Calculated properties

formula; system; functional; remark; Fermi-referenced Mo 3d5/2 XPS binding energy calibrated to a single measured peak [eV]; molybdenum 3d5/2 core-electron binding energy shift (ΔCEBE) from the same level in the substrate [eV]
clean Mo(110) surface; "surface Mo atom (bonded to 10 Mo, and to 2 O of the adsorbate; 0.1 Å above the adsorbate-free surface's top heavy atom; one of 2 alike) beside reacted RuO4 (split into ORu (on Mo) and 3 × O (on Mo)), θ = 0.89 nm⁻²"; RPBE ΔSCF on r2SCAN+rVV10 geometries; "its lab check passed, but had no case like this; other products may be lower"; 228.11; 0.21